Formula & System & Theory & Remark & Core-level Ge 3d5/2 binding energy (from the vacuum level of the adsorbate-free surface, calibrated to one measured line) [eV] & Core-level Ge 3d5/2 binding-energy shift (relative to the substrate's own line) [eV] & Initial-state part of the Ge 3d5/2 shift (relative to the substrate's own line) [eV] & Final-state (screening) part of the Ge 3d5/2 shift (relative to the substrate's own line) [eV] \\
\hline
clean Ge(100)-p(2×2) with buckled dimers & surface Ge atom (bonded to 3 Ge, and to Al of the adsorbate; 0.3 Å below the adsorbate-free surface's top heavy atom) beside intact adsorbed AlMe2Cl, areal coverage of 0.78 per square nanometer & r²SCAN ΔSCF on r²SCAN+rVV10 geometries & its lab check passed, but had no case like this; a 3p hole stands in for the 3d one; at best metastable, as a reacted form is lower & 33.51 & -0.29 & -0.32 & 0.03 \\